Simulation summary

Q: What does r2SCAN+rVV10 give for monoclinic La₃Mg₇Sn₄ [C2/m]?
A: The modulus of rigidity is 35 GPa and the elastic modulus is 86 GPa.

Q: What does r²SCAN give for TbPd5Ge [P4/mmm]?
A: The modulus of rigidity is 57 GPa and the elastic modulus is 152 GPa.

Q: What does r²SCAN give for orthorhombic Zr₄CN₃ [Cmmm]?
A: The modulus of rigidity is 169 GPa and the elastic modulus is 416 GPa.

Q: What does r²SCAN give for orthorhombic CaNi₃Zn₂ [Cmmm]?
A: The modulus of rigidity is 57 GPa and the elastic modulus is 146 GPa.

Q: What does r²SCAN give for ZrRuP [Pnma]?
A: The modulus of rigidity is 116 GPa and the elastic modulus is 295 GPa.

Q: What does r²SCAN give for rhombohedral Lu₃AlO₆ [R3̄]?
A: The modulus of rigidity is 80 GPa and the elastic modulus is 209 GPa.

Task: estimate the r²SCAN result for cubic Ca₆SiO₈ [Fm3̄m].
Answer: modulus of rigidity 80 GPa and elastic modulus 197 GPa

Task: estimate the LDA result for cubic AcTe [Fm3̄m].
Answer: modulus of rigidity 21 GPa and elastic modulus 56 GPa

Q: What does r2SCAN+rVV10 give for gamma-In₂Se₃?
A: The modulus of rigidity is 14 GPa and the elastic modulus is 35 GPa.

Q: What does r²SCAN give for CsCl-type LaIn?
A: The modulus of rigidity is 22 GPa and the elastic modulus is 58 GPa.

Q: What does r²SCAN give for rhombohedral SrTa₂O₃(PO₄)₂ [R3̄m]?
A: The modulus of rigidity is 59 GPa and the elastic modulus is 146 GPa.

Q: What does r²SCAN give for cubic Mg₆NiO₈ [Fm3̄m]?
A: The modulus of rigidity is 116 GPa and the elastic modulus is 279 GPa.

Q: What does r²SCAN give for tetragonal Sr₄Ge₃O₁₀ [I4/mmm]?
A: The modulus of rigidity is 104 GPa and the elastic modulus is 258 GPa.

Task: estimate the r²SCAN result for triclinic PtZr₇O₁₆ [P1].
Answer: modulus of rigidity 90 GPa and elastic modulus 238 GPa

Q: What does r2SCAN+U give for triclinic Ba₂Ru₇O₁₈ [P1̄]?
A: The modulus of rigidity is 72 GPa and the elastic modulus is 184 GPa.

Q: What does r²SCAN give for orthorhombic Pr₂Zr₃O₈Br₂ [Pbcn]?
A: The modulus of rigidity is 41 GPa and the elastic modulus is 102 GPa.

Task: estimate the r²SCAN result for KRh2Sn [P63/mmc].
Answer: modulus of rigidity 19 GPa and elastic modulus 50 GPa

Task: estimate the r2SCAN+U result for rhombohedral Li₁₆Mn₇SiTe₈O₄₈ [R3].
Answer: modulus of rigidity 120 GPa and elastic modulus 289 GPa

Task: estimate the r2SCAN+rVV10 result for Ti6Pd7Al16 [Fm-3m].
Answer: modulus of rigidity 78 GPa and elastic modulus 197 GPa

Q: What does r2SCAN+rVV10 give for tetragonal Sr₂Bi [I4/mmm]?
A: The modulus of rigidity is 21 GPa and the elastic modulus is 51 GPa.

Q: What does LDA give for orthorhombic Mg₂Ag₅Al [Pbam]?
A: The modulus of rigidity is 33 GPa and the elastic modulus is 90 GPa.

Task: estimate the r2SCAN+rVV10 result for Lu4GaS3 [I4/mmm].
Answer: modulus of rigidity 63 GPa and elastic modulus 154 GPa

Q: What does r²SCAN give for triclinic Y₁₁FeF₃₆ [P1]?
A: The modulus of rigidity is 48 GPa and the elastic modulus is 129 GPa.

Task: estimate the r²SCAN result for Li2GeTeO6 [R3].
Answer: modulus of rigidity 39 GPa and elastic modulus 103 GPa

Q: What does r²SCAN give for Y2Cu2In [P4/mbm]?
A: The modulus of rigidity is 33 GPa and the elastic modulus is 87 GPa.

Task: estimate the r²SCAN result for tetragonal Fe₄CoAlB₂ [I4/mcm].
Answer: modulus of rigidity 96 GPa and elastic modulus 244 GPa

Task: estimate the r²SCAN result for Sc4Pd2In5 [P2/m].
Answer: modulus of rigidity 38 GPa and elastic modulus 99 GPa

Q: What does r²SCAN give for Os2Ge [Pnma]?
A: The modulus of rigidity is 128 GPa and the elastic modulus is 336 GPa.

Task: estimate the r²SCAN result for cubic GdPt₄In [F4̄3m].
Answer: modulus of rigidity 59 GPa and elastic modulus 160 GPa

Q: What does r²SCAN give for tetragonal TaPd₉Ga₂ [P4/mmm]?
A: The modulus of rigidity is 68 GPa and the elastic modulus is 182 GPa.

Task: estimate the r²SCAN result for orthorhombic Ba(OH)₂·3H₂O [Pnma].
Answer: modulus of rigidity 16 GPa and elastic modulus 42 GPa

Q: What does r2SCAN+rVV10 give for NbSe4 [P4/mcc]?
A: The modulus of rigidity is 42 GPa and the elastic modulus is 102 GPa.